DFT results

r2SCAN+D3(BJ) predicts that trigonal ZrSn<sub>3</sub>S<sub>4</sub>Se<sub>4</sub> (No. 156) has a cell volume per atom of 24.8 Å3/atom.
DFT-r2SCAN gives orthorhombic ordered BaZn<sub>2</sub>Al<sub>0.5</sub>Ga<sub>0.5</sub>Ge (No. 38) a cell volume per atom of 21.8 Å3/atom.
SCAN+rVV10 gives orthorhombic Zr<sub>3</sub>TaC<sub>4</sub> (No. 65) a cell volume per atom of 12.4 Å3/atom.
r2SCAN+D4 predicts that monoclinic ordered Ga<sub>0.4</sub>Al<sub>0.6</sub>As (No. 8) (-2.4% axial strain in the [100] direction) has a cell volume per atom of 22.3 Å3/atom.